With rev-vdW-DF2, we obtain for MoVPt₂Se₈ (P2) a ΔE_f of -0.43 eV per atom. Calculations on V₄Ru₈Ga₃Si (Pmmm) (-2% uniaxial strain along [010]) with r2SCAN yield an atomic volume of 13.1 Å³ per atom.